Computed values

Compound, Symmetry, System, Method, Result
ZnCuScMg, "F4̄3m, cubic", "neutral zinc-on-scandium antisite defect, simulation box of 32 atoms", DFT-PBEsol, density of states within about 0.4 eV of the Fermi level 0.532 states/eV per atom
AlGa₃InP₅, "Imm2, orthorhombic", "arsenic atom occupying a phosphorus lattice site (site 3 of 5), 10% As-doped", DFT (LDA), computed widest gap near the Fermi level 1.179 eV; computed gap between filled and empty levels 1.179 eV